{"formula": "NaCm(SO4)2", "sg": "P-1", "xc": "r2SCAN shifted to the HSE06 gap", "onset of direct absorption at 1 per μm [eV]": 7.09, "computed onset above band gap [eV]": 0.12, "onset of direct absorption at 10 per μm [eV]": 9.20, "direct absorption at 589 nm [per μm]": 0.00, "efficiency of an ideal solar cell 0.5 μm thick by direct absorption [%]": 0.0}
{"formula": "CdF6RbRh", "sg": "No. 74", "xc": "r2SCAN shifted to the HSE06 gap", "onset of direct absorption at 1 per μm [eV]": 3.60, "computed onset above band gap [eV]": 0.19, "onset of direct absorption at 10 per μm [eV]": 3.92, "direct absorption at 589 nm [per μm]": 0.00, "efficiency of an ideal solar cell 0.5 μm thick by direct absorption [%]": 0.8}
{"formula": "Fr3H5Zn", "sg": "No. 140", "xc": "r2SCAN shifted to the HSE06 gap", "onset of direct absorption at 1 per μm [eV]": 3.41, "computed onset above band gap [eV]": 0.08, "onset of direct absorption at 10 per μm [eV]": 4.68, "direct absorption at 589 nm [per μm]": 0.00, "efficiency of an ideal solar cell 0.5 μm thick by direct absorption [%]": 1.5}
{"formula": "manganese metatitanate-II", "xc": "r2SCAN+U shifted to the HSE06 gap", "onset of direct absorption at 1 per μm [eV]": 3.33, "computed onset above band gap [eV]": 0.02, "onset of direct absorption at 10 per μm [eV]": 3.38, "direct absorption at 589 nm [per μm]": 0.00, "efficiency of an ideal solar cell 0.5 μm thick by direct absorption [%]": 2.1}
{"formula": "Cl4ORb2Se", "sg": "No. 63", "xc": "r2SCAN+rVV10 shifted to the HSE06 gap", "onset of direct absorption at 1 per μm [eV]": 4.15, "computed onset above band gap [eV]": 0.16, "onset of direct absorption at 10 per μm [eV]": 4.20, "direct absorption at 589 nm [per μm]": 0.00, "efficiency of an ideal solar cell 0.5 μm thick by direct absorption [%]": 0.0}
{"formula": "SrTcF6", "sg": "R-3", "xc": "r2SCAN shifted to the HSE06 gap", "onset of direct absorption at 1 per μm [eV]": 5.95, "computed onset above band gap [eV]": 1.61, "onset of direct absorption at 10 per μm [eV]": 7.04, "direct absorption at 589 nm [per μm]": 0.00, "efficiency of an ideal solar cell 0.5 μm thick by direct absorption [%]": 0.0}
{"formula": "Cs3Li2ScBr8", "sg": "P-3m1", "xc": "r2SCAN+rVV10 shifted to the HSE06 gap", "onset of direct absorption at 1 per μm [eV]": 3.64, "computed onset above band gap [eV]": 0.11, "onset of direct absorption at 10 per μm [eV]": 4.75, "direct absorption at 589 nm [per μm]": 0.00, "efficiency of an ideal solar cell 0.5 μm thick by direct absorption [%]": 0.5}
{"formula": "SrBr2·2H2O", "sg": "No. 15", "xc": "r2SCAN shifted to the HSE06 gap", "onset of direct absorption at 1 per μm [eV]": 5.51, "computed onset above band gap [eV]": 0.06, "onset of direct absorption at 10 per μm [eV]": 6.31, "direct absorption at 589 nm [per μm]": 0.00, "efficiency of an ideal solar cell 0.5 μm thick by direct absorption [%]": 0.0}
{"formula": "C6H16In2N2Se5", "sg": "C2/c", "xc": "r2SCAN+rVV10 shifted to the HSE06 gap", "onset of direct absorption at 1 per μm [eV]": 2.92, "computed onset above band gap [eV]": 0.12, "onset of direct absorption at 10 per μm [eV]": 4.11, "direct absorption at 589 nm [per μm]": 0.00, "efficiency of an ideal solar cell 0.5 μm thick by direct absorption [%]": 4.7}
{"formula": "C14H14CdN6O3S2", "sg": "No. 15", "xc": "r2SCAN+rVV10 shifted to the HSE06 gap", "onset of direct absorption at 1 per μm [eV]": 4.04, "computed onset above band gap [eV]": 0.04, "onset of direct absorption at 10 per μm [eV]": 4.79, "direct absorption at 589 nm [per μm]": 0.00, "efficiency of an ideal solar cell 0.5 μm thick by direct absorption [%]": 0.0}
{"formula": "cobalt dihydroxide", "sg": "No. 12", "xc": "r2SCAN+U+rVV10 shifted to the HSE06 gap", "onset of direct absorption at 1 per μm [eV]": 4.69, "computed onset above band gap [eV]": 0.58, "onset of direct absorption at 10 per μm [eV]": 5.41, "direct absorption at 589 nm [per μm]": 0.00, "efficiency of an ideal solar cell 0.5 μm thick by direct absorption [%]": 0.0}
{"formula": "C17H15N3O3", "sg": "No. 9", "xc": "r2SCAN+rVV10 shifted to the HSE06 gap", "onset of direct absorption at 1 per μm [eV]": 3.08, "computed onset above band gap [eV]": 0.01, "onset of direct absorption at 10 per μm [eV]": 3.14, "direct absorption at 589 nm [per μm]": 0.00, "efficiency of an ideal solar cell 0.5 μm thick by direct absorption [%]": 2.5}